Computed values

We ran r²SCAN on tetragonal Sc17Ti18N36 (#119) and found that its bulk elastic modulus is 246 GPa.